Computed values

Calculations on Sn2Sb2Se5 (space group P-3m1) with r²SCAN+rVV10 with independent particles and r²SCAN+rVV10's gap yield a high-frequency dielectric constant ε_∞ in the independent-particle approximation of 32.01 and a difference in optical absorption threshold between polarizations of 0.05 eV.
Calculations on TcSb (space group #194) with r²SCAN, at 300 K with vibrations yield an equilibrium volume at 300 K (r2SCAN + phonons) of 20.16 Å3/atom.
With PBEsol, Reuss's bound at 300 K, we obtain for SrAu4In2 (space group #139) a Reuss lower bound on the bulk modulus at T = 300 K from GGA-PBEsol of 78.9 GPa.
With GGA-PBEsol, we obtain for W2Ir3Zn (space group #187) a resistivity of a square wire of width 8 nm at 300 K of 13.1 μΩ-cm.
Calculations on CaAg2HgCl6 (space group #148) with r²SCAN+rVV10 yield a net spin moment of 0.0 μB/atom.
With r²SCAN+rVV10, we obtain for NaGe3TaO9 (space group #188) a volume of 15 Å3/atom.
With HSE06 hybrid DFT, we obtain for KCeIO6 (space group #149) a calculated smallest valence-to-conduction band separation at the same k-point of 3.82 eV.
Calculations on TlScTe2 (space group #140) with r²SCAN+rVV10 yield a theoretical density of 6.27 g/cc, a formation energy ΔE_cp relative to the most competing phases of 173 meV atom⁻¹ and an atomization energy per atom of 3.80 eV atom⁻¹.